Simulation summary

With r2SCAN on HSE06 geometries, we obtain for the Ga–Nb complex (GaSn–NbSn) in rutile SnO2 (q = +1, S = 1/2, approximate Cs symmetry) a net spin on all the Ga atoms of -0.01 electrons, a net spin on all the Nb atoms of 0.00 electrons, a net spin on all the O atoms of 1.03 electrons and a net spin on all the Sn atoms of -0.02 electrons.